According to r2SCAN molecular dynamics, the recoil ejection of HfCl from the surface of reconstructed bare monoclinic HfO2(001) with O then replaced by 2 Cl at 2.8 per nm² (HfCl (bridging ligands included) given a 25.31 eV kick normal to and out of the surface, 5 Hf-O, 1 Hf-Cl and 1 Cl-Hf bonds to the surface, Hf lying 3.62 Å below the top atom, 1.06 nm² lateral cell, 0 K, one MD run, desorbing fragment = kicked atoms with retained ligands, minus any that broke loose) has a force pulling the departing fragment back (at 244.41 fs) of 0.26 eV/Å.
At the r2SCAN molecular dynamics level, the recoil ejection of Si(OH) from the surface of α-quartz SiO2(10-10) with 7.6 vicinal silanols per nm² (kick along the outward normal to the group Si(OH) as a whole, which has 3 Si-O bonds to the surface and whose Si lies 1.35 Å below the highest atom, 1.31 nm² cell at 0 K, one trajectory after a recoil of 26.13 eV, the departing fragment being the kicked atoms with any ligands that hung on them, less any that have broken away) shows a force pulling the departing fragment back (at 5.13 fs) of 8.81 eV/Å, a force pulling the departing fragment back (at 10.42 fs) of 10.73 eV/Å, a force pulling the departing fragment back (at 17.06 fs) of 7.83 eV/Å, a force pulling the departing fragment back (at 23.34 fs) of 6.51 eV/Å, a force pulling the departing fragment back (at 32.02 fs) of 6.15 eV/Å and a force pulling the departing fragment back (at 42.38 fs) of 6.12 eV/Å.